First-principles data

crystal; system; method; outward displacement of the Zn atom [Å]
clean (10-10)-oriented slab of wurtzite ZnO; top Zn atom (originally bonded to 3 O) carrying 1 OCH3 (the surface has 1 H on its O atoms), surface unit cell of 1.34 nm²; r2SCAN+rVV10; 0.37